DFT results

Formula & Functional & d$_{TS}$(Al-I), breaking bond [Å] & Magnitude of the imaginary vibrational wavenumber at the saddle point, slab kept rigid [cm⁻¹] & q$_{ads}$(TS), net Bader charge [e] & Zero-point energy correction to the forward activation energy [eV] \\
\hline
loss of I from Al(CH$_3$CH(CH$_2$)CH$_3$)2I* to form Al(CH$_3$CH(CH$_2$)CH$_3$)2* + I* on the Al$_3$Sc(111) facet with a mixed aluminum–scandium top layer & rev-vdW-DF2 & 3.64 & 17 & -0.78 & 0.00 \\
scission of AlBrI* into AlBr* and I* on γ-TiAl(110) terminated by Al & rev-vdW-DF2 & 3.19 & 34 & -0.88 & -0.01 \\